Calculated properties

At the PBE+D3 level, Ag4CTe6O (P-62m, hexagonal) shows a formation energy from the elements of 0.28 eV atom⁻¹. At the PBE+D3(BJ) level, Hg2MgTe3 (P3m1, trigonal) shows a formation energy from the elements of -0.34 eV atom⁻¹. According to DFT-PBEsol, CaCdF4 (R-3m, rhombohedral) (remark: doubtful: it includes the strain energy of another functional's geometry) has a formation energy from the elements of -3.06 eV atom⁻¹. According to DFT-PBEsol, Au2AgSn (P-6m2, hexagonal) has a formation energy from the elements of -0.01 eV atom⁻¹. According to PET-MAD-S 1.6 (machine-learned potential), RbCaInP2 (P-4m2, tetragonal) has a formation energy from the elements of -0.69 eV atom⁻¹. According to WC, Re3Co3Pt2 (Amm2, orthorhombic) (remark: doubtful: it includes the strain energy of another functional's geometry) has a formation energy from the elements of -0.04 eV atom⁻¹. At the DFT-PBE level, Cr2F5 (C2/c, monoclinic) (remark: doubtful: it includes the strain energy of another functional's geometry) shows a formation energy from the elements of -2.46 eV atom⁻¹. According to MACE-MPA-0 (machine-learned potential), Ba2SrTi3O9 (Cmmm) has a formation energy from the elements of -3.24 eV atom⁻¹.